Simulation summary

- Ca$_2$BeZn$_3$P$_4$ (P-3m1, trigonal), (02-21)-oriented surface: the study of adsorption in HSE06+D4 (starting from r²SCAN's structures) E$_{ads}$ of CO (HSE06+D4) -0.61 eV
- Ga$_7$Se$_{10}$ (R32, rhombohedral), (10-10)-oriented surface, slab: large: the study of adsorption in HSE06+D4 (starting from r²SCAN+rVV10's structures) E$_{ads}$ of CO (HSE06+D4) -0.73 eV
- HgAl$_2$S$_4$ (I-42m, tetragonal), (110)-oriented surface, slab: large: the study of adsorption in HSE06+D4 (starting from r²SCAN+rVV10's structures) E$_{ads}$ of CO (HSE06+D4) -0.21 eV
- ZnBeTe$_2$ (R3m, rhombohedral), (11-20)-oriented surface, slab: large: the study of adsorption in HSE06+D4 (starting from r²SCAN's structures) E$_{ads}$ of CO (HSE06+D4) -0.89 eV